## orthorhombic Zr3Nb2Sn2Si (space group Fmm2)
DFT (r2SCAN) results
atomic volume: 19.9 Å^3/atom

## triclinic Cu3Sn2O5 (space group P1)
HSE06+D3 results
calculated band-gap energy: 1.62 eV

## trigonal MgTi3Se6 (space group P-31m)
r²SCAN+rVV10 results
calculated density: 4.98 g/cm^3
cohesive energy: 4.64 eV/atom
density of states at the Fermi energy: 0.463 per eV per atom

## Ga3Bi5 (space group C2/m)
r²SCAN+rVV10 results
atomic volume: 29.1 Å^3/atom

## monoclinic PtMoS4 (space group Pm)
r²SCAN+rVV10 results
atomic volume: 19.1 Å^3/atom

## orthorhombic NiB3 (space group Imma)
DFT (r2SCAN) results
calculated density: 4.74 g/cm^3
ΔE vs. competing phases: 339 meV/atom
cohesive energy: 5.59 eV/atom
density of states at the Fermi energy: 0.38 per eV per atom

## triclinic TiV2S7 (space group P-1)
r²SCAN+rVV10 results
heat of formation: -1.08 eV/atom

## rhombohedral Na2Hg2Te3 (space group R-3m)
optB86b-vdW results
atomic volume: 30.9 Å^3/atom

## monoclinic W3O5 (space group C2/m)
DFT (r2SCAN) results
calculated density: 10.01 g/cm^3
ΔE vs. competing phases: 112 meV/atom
cohesive energy: 6.62 eV/atom

## orthorhombic SrAgBi(101) surface (space group Pnma)
r²SCAN+rVV10 results
surface energy: 0.69 J/m²

## tetragonal LiAg2VO4 (space group P4_2/mcm)
DFT (r2SCAN) results
calculated density: 5.28 g/cm^3
ΔE vs. competing phases: 43 meV/atom
cohesive energy: 4.57 eV/atom

## trigonal Mg10MnBi6Te2 (space group P3m1)
r²SCAN+rVV10 results
heat of formation: -0.40 eV/atom

## Fe6SiP2 (space group P-6)
DFT (r2SCAN) results
site magnetic moment (max.): 2.43 μB
magnetic polarization J: 1.34 T
unsigned degree of spin polarisation at EF: 45 %
energy by which FM order is favored over the best competing order: 14 meV per magnetic atom

## Cu2Ge2MoTe5 (space group P2/c)
r²SCAN+rVV10 results
calculated density: 6.34 g/cm^3
ΔE vs. competing phases: 162 meV/atom
cohesive energy: 3.49 eV/atom
density of states at the Fermi energy: 0.24 per eV per atom

## triclinic Fe7Si3O10(OH)8 (space group P1)
r²SCAN+U+rVV10 results
atomic volume: 10.2 Å^3/atom

## tetragonal vanadium monoantimonide (space group P4/nmm)
r²SCAN+rVV10 results
site magnetic moment (max.): 1.40 μB
magnetic polarization J: 0.00 T
unsigned degree of spin polarisation at EF: 0.00 %
energy by which FM order is favored over the best competing order: -95.6 meV per magnetic atom